Computed values

Within r2SCAN+rVV10, CuPd₅Te₈ (space group F4̄3m) is found to have a formation energy from the elements of -0.3 eV/atom.
WPt₉Ga₂ (space group P4/mmm) was studied in DFT-r2SCAN, where its small-sphere absorption in water over the 400–700 nm range equals 8.2 μm²/μm³ and its small-sphere absorption in water over the 700–1350 nm range equals 2.7 μm²/μm³.
m-tantalum trisulfide was studied in r2SCAN+rVV10, where its PDOS(EF) of tantalum 5d orbitals per eV per atom of Ta equals 0.25 and its PDOS(EF) of sulfur 3p orbitals per eV per atom of S equals 0.040.
Within r2SCAN+U, CaBiCoO₅ (space group P2₁/c) is found to have a total magnetic moment per atom of 0.0 μB per atom.